HSEsol gives a (001)-oriented surface of lead fluoride (PbF₂) (P2₁2₁2₁) (8.0 Å slab) an E_vac − E_VBM of 7.43 eV.
PBE gives MoSi2 (Fmmm) (under +0.75% of biaxial strain in the (110) plane) a unit-cell edge length a of 4.539 angstrom, a lattice constant b of 4.582 angstrom and a lattice constant c of 7.928 angstrom.
PBE gives a (0001)-oriented surface of gallium phosphide (GaP) (R3̄m) (6.4 Å slab) an E_vac − E_VBM of 4.86 eV. When GaP (F-43m) is measured, the ionisation energy is 6.05 eV.
PBEsol gives a B-for-Si substitution (site 1 of 2) in ordered Ge₀.₂₅Si₀.₇₅O₂ (Cmmm) (sublattice concentration 1/12) a unit-cell edge length a of 6.018 angstrom, a lattice constant b of 6.079 angstrom, a lattice constant c of 5.446 angstrom, a doped-site bond distance d_avg, averaged over the 6 nearest neighbours of 1.934 angstrom and a ΔV/V (per-atom volumes) of 0.756 %.
LDA gives neutral antisite S on the Cu sublattice in lautite (CuAsS) (24-atom simulation cell) a mean density of states in a window of roughly ±0.4 eV centred on EF of 0.259 states/eV per atom.
PBE predicts that a (100)-oriented surface of intermetallic La₂Cu₂Cd (Cmmm) (4.3 Å slab) has an average distance from each atom to its closest neighbor of 2.760 angstrom, a vertical distance between the film's topmost and bottommost nuclei of 2.472 angstrom and a shortest interatomic distance d_min of 2.660 angstrom.
HSE06@PBE gives a (001)-oriented surface of ordered Ge₀.₅Si₀.₅O₂ (P2₁) (7.0 Å slab) a calculated smallest direct gap of 4.645 eV.
MACE-MPA-0 (machine-learned potential) predicts that a (101̄0)-oriented surface of epsilon-tantalum nitride (P6̄2m) (15.1 Å slab) has a surface energy per unit area of 2.67 J/m².
r2SCAN+rVV10 gives ordered LiGaTe₁.₅Se₀.₅ (Fmm2) (remark: doubtful: it includes the strain energy of another functional's geometry) an E_form of -0.77 eV/atom.
PBE predicts that the (100) surface of InTaO2S2 (Cmmm) (6.8 Å film) has an average distance from each atom to its closest neighbor of 2.077 angstrom, a vertical distance between the film's topmost and bottommost nuclei of 6.611 angstrom and a shortest interatomic distance d_min of 1.805 angstrom.
r²SCAN gives the (11-20) surface of WTiC2 (R-3m) (9.1 Å film) a mean density of states in a window of roughly ±0.2 eV centred on EF of 0.327 states/eV per atom.
optB88-vdW predicts that a Sb-for-Te substitution (site 2 of 6) in ordered Hf₀.₅Zr₀.₅Se₀.₅Te₁.₅ (P3m1) (sublattice concentration 1/18) has a mean density of states in a window of roughly ±0.4 eV centred on EF of 0.308 states/eV per atom.
RPBE gives titanium niobium sulfide (TiNbS₄) (Cmmm) (remark: doubtful: it includes the strain energy of another functional's geometry) an E_form of -0.93 eV/atom.
PBE+D3(BJ) gives an atomically thin sheet of ordered AlSe₀.₅S₀.₅ an E_vac − E_VBM of 5.94 eV.
HSE06@PBE predicts that an atomically thin sheet of thallium iodide (TlI) (Cmcm) (1 monolayer) has an E_vac − E_VBM of 5.61 eV. In experiments on TlI (Cmcm), the ionisation energy is 5.6 eV (photoelectric emission).
PBE gives a Cr-for-vanadium substitution in vanadium monoxide (VO) (R3̄m) (sublattice concentration 1/16) a unit-cell edge length a of 3.201 angstrom, a lattice constant c of 6.566 angstrom, a doped-site bond distance d_avg, averaged over the 6 nearest neighbours of 2.182 angstrom and a ΔV/V (per-atom volumes) of 0.472 %.
HSE06 predicts that ruthenium arsenide (RuAs₄) (P2₁/c) has a calculated smallest direct gap of 0.967 eV.
PET-OMat-S+D3(BJ) (machine-learned potential) predicts that Mg₃Sn₂SiN₆ (P31m) has a S-wave velocity of the polycrystalline material of 3.831 km s⁻¹ and a Debye temperature (elastic) of 543.2 K.
PBE gives half-Heusler MgPtSb (F-43m) a mean density of states in a window of roughly ±0.4 eV centred on EF of 0.398 states/eV per atom.
MS2 gives a (010)-oriented surface of GeSi₄C (Imm2) (7.3 Å slab) (remark: doubtful: it includes the strain energy of another functional's geometry) a surface energy per unit area of 1.51 J/m².
PBEsol predicts that Mg3Si2GeN6 (P31m) (remark: doubtful) has an average high-frequency dielectric constant of 5.214.
PBEsol gives the (11-20) surface of CuPt-ordered GaAlAs2 (R3m) (12.1 Å film) a calculated Eg of 0.87 eV.
revTPSS predicts that a Pb-for-Bi substitution (site 3 of 4) in a sheet of ordered Sn₀.₅Ge₀.₅Bi₂Se₄ (25% Pb-doped) (remark: doubtful) has an E_vac − EF of 5.46 eV.
MACE-MPA-0 (machine-learned potential) gives neutral antisite Sn on the Te sublattice in ordered SnSSe₀.₅Te₀.₅ (P3m1) (biaxial ε∥ = -0.75%, (0001) plane in the ordered lattice's basis, cell size 24 atoms, μi at pure-element values) (remark: doubtful: it includes the strain energy of another functional's geometry) an E_f of 0.25 eV.